{"compound": "titanium disilicide (TiSi₂)", "space_group": "Fddd", "system": "Si-rich by 0.2 at.%, a < b < c", "method": "r2SCAN + transition-state theory with r2SCAN vibrations", "remark": "this method missed its lab check on diffusion in compounds; leaves out a mechanism that could be faster; a lower path may exist", "activation energy for net-transport (non-tracer) diffusion of Si along the c axis at 300 °C [eV]": 1.66, "base-10 logarithm of the net-transport diffusion coefficient of silicon along [001], as distinct from its tracer value, in cm²/s at 100 °C": -25.1, "base-10 logarithm of the net-transport diffusion coefficient of silicon along [001], as distinct from its tracer value, in cm²/s at 300 °C": -17.3, "base-10 logarithm of the net-transport diffusion coefficient of silicon along [001], as distinct from its tracer value, in cm²/s at 400 °C": -15.1, "pre-exponential factor of the net-transport (non-tracer) diffusion coefficient of Si along the c axis [cm²/s]": 0.002, "activation volume for net-transport (non-tracer) diffusion of Si along the c axis [atomic volumes]": 0.30}
{"compound": "amorphous HfO2 with 6.7 OH per nm²", "system": "dimethylbis(methylcyclopentadienyl)hafnium adsorbed on a full inhibitor layer of aniline (bound by aniline + OH* → C6H6N* + H2O; 4.2 per nm²), less one molecule per cell,, 1.19 nm² cell", "method": "transition-state theory on rev-vdW-DF2//r2SCAN+rVV10", "remark": "not checked against measurements; one patch of a glass that a learned potential made; with estimated vibrations", "activation energy for molecular desorption from the Arrhenius equation at 250 °C [eV]": 0.60, "log10 of the rate coefficient for molecular desorption in s⁻¹ at 150 °C": 11.2, "log10 of the rate coefficient for molecular desorption in s⁻¹ at 250 °C": 12.6}
{"compound": "4H-carborundum", "system": "C-site vacancy (VC), 4H polytype, charge +1, spin 1/2, on the quasi-cubic site of C, about Cs symmetry, nucleus: Si with 4 C at 1.88 to 1.89 Å, 5.1 Å from the atom with the most spin", "method": "DD-PBE0 on HSE06 geometries", "net unpaired spin inside the atomic Voronoi polyhedron [electrons]": 0.006}
{"compound": "alpha-elemental tantalum", "system": "C at an interstitial site (Cᵢ), minimum-energy geometry along the jump path", "method": "RPBE", "remark": "the same calculation in PBEsol missed its lab check", "P_min, lowest principal value of the elastic dipole tensor P_ij (P > 0 for expansion) [eV]": 6.5, "middle principal value of the elastic dipole tensor P_ij (positive = expands the crystal) [eV]": 6.5, "largest eigenvalue of the defect force-dipole tensor (positive when the defect expands the lattice) [eV]": 15.0}